[DFT-HSE06] Ba4SbAsCl2 (space group P2/m): calculated least direct gap = 1.38 eV, calculated band gap with spin-orbit coupling = 1.30 eV, calculated least direct gap with spin-orbit coupling = 1.30 eV
[DFT-r2SCAN] orthorhombic RuScSi: states at the Fermi level = 0.81 per eV per atom
[DFT-HSE06] CsCrP2O2Se4S (space group C2): calculated least direct gap = 0.94 eV
[r²SCAN+rVV10 shifted to the HSE06 gap] C34H28O2 (space group P-1): refractive index at long wavelengths = 1.80, electronic permittivity = 3.23, refractive index at 589 nm = 1.85, birefringence at long wavelengths = 0.183, birefringence at 589 nm = 0.207, Abbe number = 22
[DFT-r2SCAN] CoScSi2 (space group Immm): mean Bader charge (Sc) = 1.58 e, mean Bader charge (Co) = -1.19 e, mean Bader charge (Si) = -0.19 e
[DFT-r2SCAN] Zn2Cu3Sr (space group Cmcm): unscreened plasma energy of free electrons = 4.50 eV, least unscreened plasma energy over polarisations = 3.40 eV, lowest plasmon = 10.96 eV, plasmonic quality −ε1/ε2 at 633 nm = 1.1, sunlight absorbed by an opaque piece = 28 %, daylight through a 10 nm film = 33 %
[DFT-r2SCAN] Ga2AuRh4Mn (space group P4/mmm): shear modulus = 69.6 GPa, Young's modulus = 187 GPa, Poisson ratio = 0.34, density = 11.7 g/cm³, hydrostatic bulk modulus = 200 GPa, universal anisotropy index = 0.90
[DFT-HSE06] AlPSe4 (space group P-42c): calculated least direct gap = 2.66 eV, calculated band gap with spin-orbit coupling = 2.42 eV
[r²SCAN+rVV10] CdBaRb2As2 (space group Pmc21): electrons per atom (filled shells, Rb 4p) = 6.0, band centre from the valence band top (filled shells, Rb 4p) = -12.28 eV, electrons per atom (filled shells, Ba 5p) = 6.0, band centre from the valence band top (filled shells, Ba 5p) = -13.01 eV, electrons per atom (filled shells, Cd 4d) = 10, band centre from the valence band top (filled shells, Cd 4d) = -8.39 eV
[r²SCAN+rVV10] ScCe2Cs3Te6 (space group C2/m): mean electron mass = 1.80 electron masses
[r²SCAN+rVV10] KAl2(PO4)2(OH)·4H2O (space group Pba2): electron mass within layers = 0.55 m_e, electron density of states mass = 0.54 m_e, effective density of conduction states at 300 K = 1e+19 per cm³, distance to the next conduction band = 1.22 eV, hole mass = 18 m_e, hole mass within layers = 19 m_e
[DFT-r2SCAN] OsKTeO6 (space group P312): net moment = 0.0 μB per atom
[r²SCAN+rVV10] Cu2FrBrCl2 (space group P21/m): mean Bader charge (Fr) = 0.88 e, mean Bader charge (Cu) = 0.54 e, mean Bader charge (Br) = -0.54 e, mean Bader charge (Cl) = -0.71 e
[DFT-r2SCAN] IrRu11Ba20O48 (space group Pm): electrons per atom (filled shells, Ba 5p) = 5.9, band centre from the valence band top (filled shells, Ba 5p) = -12.28 eV, electrons per atom (filled shells, Ru 4d) = 5.7, band centre from the valence band top (filled shells, Ru 4d) = -4.71 eV, electrons per atom (filled shells, Ir 5d) = 6.7, band centre from the valence band top (filled shells, Ir 5d) = -3.98 eV
[DFT-r2SCAN] V2Ti4Si3C3 (space group C2/c): interband ε2 (3 eV) = 15, interband ε2 (5 eV) = 12
[DFT-r2SCAN] AgV2S4 (space group C2/m): mean spins with what they induce (V) = 1.5 μB
[DFT-r2SCAN] In2Pt8P (space group P4/mmm) (remark: metallic, and in good metals electrons carry most of the heat): bulk over shear modulus = 3.28, longitudinal sound speed = 4.26 km/s, transverse sound speed = 1.98 km/s, mean sound speed = 2.23 km/s, Debye temperature = 264 K, minimum lattice thermal conductivity = 0.72 W/(m K)
[r²SCAN+U+rVV10] K2Ni(CO3)2·4H2O (space group P21/c): net moment = 0.1 μB per atom
[r²SCAN+rVV10] Ag2SrSe2 (space group P-3m1): energy of formation = -1.0 eV per atom
[r²SCAN+U] FeCu2K3Cl9 (space group P-3m1): site moments (Cu) = -0.25 μB, site moments (Fe) = 3.96 μB
[DFT-r2SCAN] RbAgTiF6 (space group P312): r2SCAN gap without the coupling = 2.99 eV
[r²SCAN+rVV10] ScRbCs2Br6 (space group Pmmn): field gradient Vzz (Cs) = 3.01 ×10²¹ V/m², field gradient's asymmetry (Cs) = 0.46, quadrupole coupling size (Cs) = 0.250 MHz, highest NQR line (Cs) = 0.052 MHz, field gradient Vzz (Rb) = -1.82 ×10²¹ V/m², field gradient's asymmetry (Rb) = 0.98
[DFT-r2SCAN] TiNb14Ir (space group Cmmm): plasma frequency = 5.25 eV, rms Fermi velocity = 4.01 ×10⁵ m/s, resistivity times mean free path = 7.85 ×10⁻¹⁶ Ω m², lowest plasma frequency = 4.28 eV, highest plasma frequency = 6.49 eV, resistivity times mean free path along best axis = 5.24 ×10⁻¹⁶ Ω m²
[DFT-r2SCAN] Pu3CaK4O12 (space group Im-3m): shear modulus = 55.2 GPa, Young's modulus = 140 GPa, Poisson ratio = 0.27, density = 6.05 g/cm³, hydrostatic bulk modulus = 102 GPa, universal anisotropy index = 0.65